When AlFe₂O₁₂Sb₃ in #65 is calculated with r²SCAN+U, the largest atomic magnetic moment is 4.03 Bohr magnetons, the saturation magnetization is 0.00 T and the energy gain of the FM state over the most stable alternative spin configuration is -25.2 meV per magnetic atom.
We ran r²SCAN on HfO₆Sn₂ in #58 and found that its net magnetic moment μ is 0.00 μB per atom.
We ran optB86b-vdW on tantalum triselenide in #11 (spin-unpolarized) and found that its mass per unit volume is 8.12 g/cm^3 and its DOS at the Fermi level is 0.268 per eV per atom.
When K₃O₃Tm in #12 is calculated with HSE06 (remark: 4f levels left out), the calculated direct band gap is 3.65 eV.
When a (111) slab of B₁₂Na in #225 (a different cut) is calculated with r²SCAN, the surface energy per unit area is 2.80 J/m2.
We ran r²SCAN on Fe3Ru3Al4Si6 in P-4n2 and found that its K_0 is 195 GPa.
We ran r²SCAN+rVV10 on a (011̄3) slab of Cs₃H₂I in #164 and found that its surface energy per unit area is 0.18 J/m2.
We ran HSE06 on magnesium selenide in #194 and found that its smallest vertical energy difference, up to 5 eV, between the electron band and the next band near the conduction band edge in HSE06 is 0.11 eV and its limited electron m*_DOS (HSE06) is 0.99 m_e.
When LaMgMnH6 in F-43m is calculated with HSE06, the volume is 9.2 Å³/atom.
We ran HSE06 on CaCl₂HLaO in #129 and found that its HSE06 differential Raman cross section per unit volume of the most intense peak above 50 cm⁻¹ is 62.7 10⁻⁹ per cm and steradian, its HSE06 differential Raman cross section per unit volume summed over all non-LO lines above 50 cm⁻¹ is 203.2 10⁻⁹ per cm and steradian, its integrated intensity of the strongest Raman mode normalized to the total spectral area, calculated with HSE06 is 31 % and its HSE06 maximum zone-center phonon frequency without the non-analytical term correction is 1031 cm^-1.
When Cu2SCl in I-42d is calculated with r²SCAN, the reflectance difference between polarizations at 555 nm is 8 points.
When Al3Te5 in Pmma is calculated with Meep, on r²SCAN with the gap of HSE06, the wire-grid extinction ratio (ER) at λ = 248 nm is 43.1 dB and the wire-grid transmission for the passed polarisation at 248 nm is 41 %.
When Cu₃Hf₂Li₅O₁₂Ti₂ in #5 (gap: HSE06, wavelength: 589, thickness: 500) is calculated with r²SCAN with independent particles and HSE06's gap, the spread in the absorption edge across light polarizations is 0.06 eV, the optical absorption coefficient α at 589 nm is 0.00 per μm, the photovoltaic efficiency limit for an absorber thickness of 500 nm is 2.8 %, the ε_∞ (IPA) is 4.64 and the Abbe coefficient is 14.2.
We ran r²SCAN+rVV10 on BaNa₂S₄ in #140 and found that its K_0 is 39 GPa.
We ran HSE06 on CdCu₄O₈Zn in #82 and found that its calculated direct band gap is 1.83 eV.
When AlAs₂Ge₂LiSi₅ in #156 is calculated with r²SCAN, the mass per unit volume is 3.33 g/cm^3, the decomposition energy (negative if stable) is 50 meV/atom, the E_coh per atom is 4.01 eV per atom and the DOS at the Fermi level is 0.09 per eV per atom.
When Ga₂HfZn in #139 is calculated with r²SCAN, the ρ(300 K) is 21.3 μΩ cm.
When BaN₈Si₂Sr₂Ta₂ in #29 (temperature: 300) is calculated with Boltzmann equation in r²SCAN, the mean relative phonon linewidth at 300 K (r2SCAN) is 4.7 % and the off-diagonal fraction κ_OD/κ_L at 300 K (BTE, r2SCAN) is 58.93 %.
When BaCu₄Se₄Tl in #65 is calculated with r²SCAN, the heat of formation is -0.69 eV per atom.
We ran r²SCAN+rVV10 on Li2BaGeTe4 in I-42m and found that its mass per unit volume is 4.81 g/cm^3 and its E_coh per atom is 3.46 eV per atom.
When LaMoO₆SrTc in #7 is calculated with r²SCAN+U, the mass per unit volume is 6.64 g/cm^3 and the decomposition energy (negative if stable) is -2 meV/atom.
When a (110) slab of AlNbNi₂ in #225 (spin-unpolarized) is calculated with r²SCAN, the WF is 4.33 eV.
When Ba₃Mo₂O₈ in #15 is calculated with r²SCAN+U (remark: the magnetic order is undecided), the largest atomic magnetic moment is 0.43 Bohr magnetons, the saturation magnetization is 0.11 T and the energy gain of the FM state over the most stable alternative spin configuration is -0.5 meV per magnetic atom.
We ran r²SCAN on Be₂PoTe in #122 (temperature: 300) and found that its lattice contribution to the c-axis thermal conductivity at 300 K from Boltzmann transport theory at the r2SCAN level is 28.25 W/m·K and its κ_L(isotopically pure)/κ_L(natural) − 1 (r2SCAN, 300 K) is 15.9 %.